First-principles data

amorphous Al₂O₃ with 7.2 × 10¹⁴ F atoms/cm², reaction SiMe3(NMe2) → SiMe3* + NMe2* (SiMe3(NMe2) = (dimethylamino)trimethylsilane), 1.11 nm² surface unit cell by r2SCAN+rVV10 (remark: this method missed its lab check on barriers; one patch of a glass that a learned potential made; the slab has a lower form) → activation barrier from the adsorbed state 2.07 eV, transition-state energy relative to the separated reactants 0.16 eV